With DFT (r2SCAN), we obtain for SnSb2Se2Te2 (Imm2) a cell length a of 5.965 Å, a b-axis length of 6.056 Å, a lattice parameter c of 12.19 Å, a D_calc of 5.847 g/cm^3 and an average nearest-neighbor distance ⟨dNN⟩ of 2.768 Å.
Calculations on gamma titanium aluminide with HSE03 yield an atomic volume of 16.1 Å³/atom.
With DFT (LDA), we obtain for LaMnSiN (P4/nmm) (-3.6% uniaxial strain along [001], other dimensions held) a calculated band-gap energy of 0.00 eV.
Calculations on 1T-niobium diselenide (P-3m1) with GFN1-xTB (tight binding) yield a D(E) averaged from about 0.2 eV below to about 0.2 eV above EF of 1.212 states/eV per atom, a Fermi-surface average of vF of 2.055 10⁵ m/s, a Voigt–Reuss–Hill shear modulus of 28.85 GPa, a Young's modulus (Voigt–Reuss–Hill average) of 76.31 GPa, an elastic tensor component C11 of 98.59 GPa and an elastic tensor component C12 of 33.79 GPa.
Calculations on Zr2S (P63/mmc) with rev-vdW-DF2 yield a D(E) averaged from about 0.2 eV below to about 0.2 eV above EF of 0.436 states/eV per atom.
With WC, we obtain for TiRhCoGa (F-43m) (remark: not the ground state) a D(E) averaged from about 0.2 eV below to about 0.2 eV above EF of 0.588 states/eV per atom, a Fermi-surface average of vF of 2.633 10⁵ m/s, a spin polarisation near the Fermi level of 42.87 % and a highest spin moment of any atom of 0.731 Bohr magnetons.
With vdW-DF-cx, we obtain for MgCN2 (magnesium cyanamide) (R-3m) a harmonic mean of the directional hole effective masses of 1.213 m₀.
With DFT (r2SCAN), we obtain for LaMnSbO6 (P312) (at 3 GPa) an electron effective mass of 1.34 m₀.
Calculations on WRu2Zn (P4/mmm) with DFT-PBEsol yield a frequency of the lowest Γ-point optical mode (negative values denote imaginary frequencies) of 112.7 cm⁻¹.
Calculations on MgCdZn4S6 (P3m1) with DFT-PBEsol yield a bulk modulus B0 of 70 GPa.
Calculations on Ga3Se2S (P3m1) (+1.5% biaxial strain in the (0001) plane) with r2SCAN+D3(BJ) yield a calculated band-gap energy of 1.08 eV.
Calculations on Ca2Pt2GaSn3 (Cm) (at 0.5 GPa) with hybrid DFT (HSE06) yield an atomic volume of 21.7 Å³/atom.
Calculations on NbGeO4 (Cmmm) (+2% biaxial strain in the (001) plane, other dimensions held) with PET-OMAD-S (machine-learned potential) yield a strain energy per atom of 13.06 meV/atom and a direction-averaged in-plane stress σip (positive for tension) of 9.343 GPa.
With EAM (force field), we obtain for Cu3FePdNi3 (P4mm) a bulk modulus B0 of 136 GPa.
Calculations on calcite-type ytterbium borate with HSE06+BSE yield a lowest direct exciton binding energy of 1.163 eV, a lowest bright exciton energy of 6.721 eV, a R at 589 nm of 9.168 % and an index of refraction at 589 nm of 1.869. Measurements on YbBO3 (phase not stated) find a refractive index of 1.822 (at 589 nm, greatest principal value).
Calculations on Fe2PdPtTe8 (C2/m) (+2% biaxial strain in the (001) plane) with DFT-PBEsol yield a D(E) averaged from about 0.4 eV below to about 0.4 eV above EF of 0.736 states/eV per atom, a spin polarisation near the Fermi level of -40.16 %, a highest spin moment of any atom of 1.043 Bohr magnetons, a strain energy per atom of 4.668 meV/atom and a direction-averaged in-plane stress σip (positive for tension) of 1.635 GPa.
Calculations on Pb2Pt2SSe3 (P4mm) with DFT (LDA) yield a D(E) averaged from about 0.2 eV below to about 0.2 eV above EF of 0.381 states/eV per atom.
With DFT (r2SCAN), we obtain for MnP-type vanadium monosulfide (-2.4% biaxial strain in the (010) plane) a maximum first-shell bond length around sulfur of 2.462 Å and an εzz (z normal to the (010) plane) of 2.311 %.
With MVS, we obtain for CrIr3 (P6_3/mmc) (+2.25% uniaxial strain along [0001], other dimensions held) a calculated band-gap energy of 0.00 eV.
Calculations on La2As (I4/mmm) with DFT-PBEsol yield a calculated band-gap energy of 0.00 eV.
Calculations on TiRuSi (Pnma) (-1% uniaxial strain along [010]) with HSE12s yield a calculated band-gap energy of 0.00 eV.
With SG4, we obtain for AgCu2AsSe4 (I-42m) (on the lattice of AgCu2SbSe4) a D(E) averaged from about 0.2 eV below to about 0.2 eV above EF of 0.260 states/eV per atom.
Calculations on Ti2ZrTaW4Si4 (Amm2) (on the lattice of Hf2ZrTaW4Si4) with r2SCAN+SOC yield a D(E) averaged from about 0.4 eV below to about 0.4 eV above EF of 0.664 states/eV per atom.
With HSE06+D3(BJ), we obtain for LuZnPTe (R-3m) (remark: doubtful: it includes the strain energy of another functional's geometry) a formation enthalpy of -0.96 eV per atom.